Calculated properties

compound; symmetry; system; theory; result
Rb₂PbCl₆; Fm3̄m; mobile holes (h⁺); r2SCAN+SOC; "thermopower S with 1e+18 carriers/cm³ at 600 K 790 uV/K; thermopower S with 1e+19 carriers/cm³ at 600 K 592 uV/K; thermopower S with 1e+20 carriers/cm³ at 600 K 394 uV/K; thermopower S with 1e+21 carriers/cm³ at 600 K 197 uV/K"
half-Heusler MgNiSb; -; -; r2SCAN meta-GGA; "electron–phonon mass-enhancement parameter λ 0.27; Σλ_ν/λ for the three lowest phonon branches (ν = 1–3) 39 %; SC transition temperature (Tc) 0.00 K; T_c^aniso 0.00 K; γ (with electron-phonon mass enhancement) 4.3 mJ/(K² mol of formula units); D(E_F) including both spins 0.47 per eV per atom"